Computed values

r²SCAN predicts that BaFeRhP2 in I-4m2 (-0.5% uniaxial strain along [001]) has a volume per atom of 18.8 Å^3/atom. PET-MAD-S 1.6 (machine-learned potential) predicts that ClF6Li in R-3 (remark: doubtful: it relaxed to a cell whose proportions differ from the given one's by over 8%) has a ΔH_f of -1.15 eV atom⁻¹. r²SCAN gives ordered Mg0.75Cd0.25O in Pmmm a longest Mg–X distance (X = first-shell neighbor) of 2.225 Å. vdW-DF3-opt1 predicts that Al2Re3Si4 in C2 has a near-Fermi-level density of states (DOS, window half-width ≈ 0.2 eV) of 0.290 states/eV per atom. GGA-PBEsol predicts that CsIrS2 in P6_3/mmc has a volume per atom of 21.5 Å^3/atom. rVV10 gives AsGeSe in Pnna (-3% equibiaxial strain in (001)) (remark: without LO-TO splitting) a highest optical phonon frequency at Γ of 307 cm^-1. TASK gives Mg2SnTe5Zn2 in Imm2 a m_h* (harmonic average over directions) of 1.793 m₀. AM05 gives Ca3MgAg2 in P4/mmm a volume per atom of 26.0 Å^3/atom. GGA-PBEsol predicts that HfZn3Zr2 in P4/mmm (remark: doubtful) has an intrinsic resistivity at 300 K of 30.0 micro-ohm cm. r²SCAN predicts that AlLaSn in P-6m2 (remark: without LO-TO splitting) has a highest optical phonon frequency at Γ of 309 cm^-1. HSE predicts that chalcopyrite AgAlS2 (+2% [001] uniaxial strain) has a calculated VBM–CBM gap of 3.16 eV. Experiment gives unstrained AgAlS2 (chalcopyrite, I-42d) a band gap of 3.13 eV. r2SCAN+rVV10 predicts that Ca2I6Pb in C2/m has a ΔH_f of -1.75 eV atom⁻¹.